compound  system  functional  remark  result
acac(ads) → CH₃C(O)CHC(CH₂)O(ads) + H(ads) on Al₃Sc(111) with mixed Al/Sc termination  acac: acetylacetonate  rev-vdW-DF2  this method missed its lab check  activation barrier from the adsorbed reactant 0.77 eV
a-In–Ga–Zn–O with cation ratio In:Ga:Zn = 10:1:1  O atom (bonded to 3 In and 1 Ga; 3.32 Å from the defect) at an O vacancy (charge +2; the missing O was bonded to 2 In and 1 Ga; nearest metals In at 2.0 Å, In at 2.2 Å, Ga at 2.3 Å, In at 3.6 Å and Zn at 3.8 Å)  r2SCAN meta-GGA  not checked against measurements; a learned potential made the glass; includes a lasting rearrangement of the glass; without the cell's charged background, about 0.2 eV higher per unit of positive charge; with the core hole its sign may differ  initial-state O 1s binding-energy shift (relative to its element's mean in the defect-free film) 0.18 eV; initial-state O 1s binding-energy shift (relative to the same atom without the defect) -0.22 eV